Computed values

Formula; Theory; Remark; Result; experiment
P63/mmc V2AlC(0001) on Pnma Ca2SiO4(010); r2SCAN+rVV10 with HSE06 band edges; this method failed a lab check: a barrier's change between two metals on one substrate; "ΦBn 0.873 eV; ΦBp 5.06 eV"; -
ThGe (100)/ZnTe (100) interface; r2SCAN+rVV10 with HSE06 band edges; this method failed a lab check: a barrier's change between two metals on one substrate; "ΦBn 1.55 eV; ΦBp 0.482 eV"; -
Cu3Au(111) on Nb2O5(100) (B-type pentoxide structure); r2SCAN+rVV10 with HSE06 band edges; -; ΦBn 0.356 eV; -
I4/mmm Y2BiO2(001) on Cm InGa3N4(010) [wurtzite (11-20)]; r2SCAN+rVV10 with HSE06 band edges; this method failed a lab check: a barrier's change between two metals on one substrate; "ΦBn 0.470 eV; ΦBp 1.72 eV"; -
RhSi (100)/MgTi2O5 (001) interface; r2SCAN+rVV10 with HSE06 band edges; this method failed a lab check: a barrier's change between two metals on one substrate; "ΦBn 0.610 eV; ΦBp 3.84 eV"; -
Cu (100)/cubic PbTiO3 (100) interface; r2SCAN+rVV10 with HSE06 band edges; this method failed a lab check: a barrier's change between two metals on one substrate; "ΦBn 0.237 eV; ΦBp 2.47 eV"; -
I4/mmm La2BiO2(101) on P21/c As2Se3(010); r2SCAN+rVV10 with HSE06 band edges; this method failed a lab check: a barrier's change between two metals on one substrate; "ΦBn 0.971 eV; ΦBp 0.994 eV"; -
ZrIr3 (110)/LaScO3 (100) interface; r2SCAN+rVV10 with HSE06 band edges; this method failed a lab check: a barrier's change between two metals on one substrate; "ΦBn 2.37 eV; ΦBp 3.47 eV"; -
Pm-3n Nb3Au(100) on P-3m1 Ge2Sb2Te5(0001), fit 2; r2SCAN+rVV10 with HSE06 band edges; this method failed a lab check: a barrier's change between two metals on one substrate; "ΦBn 0.451 eV; ΦBp -0.119 eV"; -
Ti on Si(110); r2SCAN with HSE06 band edges; -; "ΦBn 0.204 eV; ΦBp 0.915 eV"; Ti on Si: Schottky barrier for electrons 0.5 eV (n-type), Schottky barrier for holes 0.61 eV (300 K)
Pt (111)/hexagonal CdS (0001)A interface; r2SCAN+rVV10 with HSE06 band edges; this method failed a lab check: a barrier's change between two metals on one substrate; "ΦBn 1.25 eV; ΦBp 0.942 eV"; Pt on CdS: Schottky barrier for electrons 1.1 eV (300 K, n-type, highest reported value)
Fm-3m TiN(100) on Pm-3m TlCl(110); r2SCAN+rVV10 with HSE06 band edges; this method failed a lab check: a barrier's change between two metals on one substrate; "ΦBn -0.540 eV; ΦBp 2.81 eV"; -
Ir (001)/HfO2 (210) (polar orthorhombic hafnia structure); r2SCAN+rVV10 with HSE06 band edges; -; ΦBn 3.26 eV; -
monolayer GaSe on Sb(0001); r2SCAN+rVV10 with HSE06 band edges; this method failed a lab check: a barrier's change between two contacts, against spectra; "ΦBn 0.822 eV; ΦBp 2.17 eV"; -
Ir2P (111)/NaHF2 (01-12) interface; r2SCAN+rVV10 with HSE06 band edges; this method failed a lab check: a barrier's change between two metals on one substrate; "ΦBn 3.91 eV; ΦBp 5.50 eV"; -
monolayer arsenene on Pb(100); r2SCAN+rVV10 with HSE06 band edges; this method failed a lab check: a barrier's change between two contacts, against spectra; "ΦBn 0.613 eV; ΦBp 1.49 eV"; -
P63/mmc Cr2AlC(10-10) on F-43m TiNiSn(110); r2SCAN+rVV10 with HSE06 band edges; this method failed a lab check: a barrier's change between two metals on one substrate; "ΦBn 0.0995 eV; ΦBp 0.496 eV"; -
NbSe2 (0001)/Mg3P2 (110) interface; r2SCAN+rVV10 with HSE06 band edges; this method failed a lab check: a barrier's change between two metals on one substrate; "ΦBn 1.17 eV; ΦBp 1.06 eV"; -
HfB2/InAs (100) stack; r2SCAN with HSE06 band edges; "this method failed a lab check: a barrier's change between two contacts on one III–V crystal; this method failed a lab check: a barrier's change between two nitrides or other such compounds on Si or Ge"; "ΦBn -0.253 eV; ΦBp 0.502 eV"; -
Tm (10-10)/PrOI (001) interface; r2SCAN+rVV10 with HSE06 band edges; "this method failed a lab check: a barrier's change between two metals on one substrate; 4f levels left out"; "ΦBn 0.717 eV; ΦBp 3.60 eV"; -
NbP (001)/Si (111) interface; r2SCAN+rVV10 with HSE06 band edges; this method failed a lab check: a barrier's change between two metals on one substrate; "ΦBn 0.244 eV; ΦBp 0.872 eV"; -
CoPt (101)/Y2SiO5 (11-1) interface; r2SCAN+rVV10 with HSE06 band edges; this method failed a lab check: a barrier's change between two metals on one substrate; "ΦBn 3.22 eV; ΦBp 3.34 eV"; -
P42/mnm TaO2(110) on P42/mnm GeO2(100); r2SCAN+rVV10 with HSE06 band edges; this method failed a lab check: a barrier's change between two metals on one substrate; "ΦBn -0.508 eV; ΦBp 4.26 eV"; -
CuZn (110)/SrHfO3 (001) (orthorhombic perovskite type); r2SCAN+rVV10 with HSE06 band edges; -; ΦBn 2.29 eV; -
ScSi (111)/In4Sn3O12 (01-1) interface; r2SCAN+rVV10 with HSE06 band edges; this method failed a lab check: a barrier's change between two metals on one substrate; "ΦBn -0.779 eV; ΦBp 3.56 eV"; -
single-layer SnS in contact with Sn (101); r2SCAN+rVV10 with HSE06 band edges; this method failed a lab check: a barrier's change between two contacts, against spectra; "ΦBn 0.922 eV; ΦBp 1.22 eV"; -
V (100)/Na3AgO2 (110) interface; r2SCAN+rVV10 with HSE06 band edges; this method failed a lab check: a barrier's change between two metals on one substrate; "ΦBn 0.536 eV; ΦBp 1.76 eV"; -
Yb (100)/SrHCl (001) interface; r2SCAN+rVV10 with HSE06 band edges; this method failed a lab check: a barrier's change between two metals on one substrate; "ΦBn 0.386 eV; ΦBp 4.66 eV"; -
Fm-3m Au(111) on C2/c CaGa4O7(110); r2SCAN+rVV10 with HSE06 band edges; this method failed a lab check: a barrier's change between two metals on one substrate; "ΦBn 2.02 eV; ΦBp 2.47 eV"; -
LuPd (110)/SiO2 (110) (I-42d) interface; r2SCAN+rVV10 with HSE06 band edges; this method failed a lab check: a barrier's change between two metals on one substrate; "ΦBn 2.79 eV; ΦBp 5.04 eV"; -
Rh (001)/HfO2 (001) (baddeleyite structure); r2SCAN+rVV10 with HSE06 band edges; -; ΦBn 2.22 eV; -
Ti5Si3 (10-10)/BaZrO3 (110) interface; r2SCAN+rVV10 with HSE06 band edges; this method failed a lab check: a barrier's change between two metals on one substrate; "ΦBn 0.202 eV; ΦBp 4.48 eV"; -